Calculated properties

Ir2Mo3O12 (R-3c) by r²SCAN -> atomic volume 17.4 Å³ per atom